DFT results

Calculations on the (110) surface plane of orthorhombic TiWGe2Si2 (F222) (8.2 Å thick) with optB86b-vdW (remark: doubtful: it includes the strain energy of another functional's geometry) yield a surface energy of 2.06 J/m2. Calculations on a 2D sheet of ordered W0.5Mo0.5Te2 with PBEsol yield an electron affinity of 3.67 eV.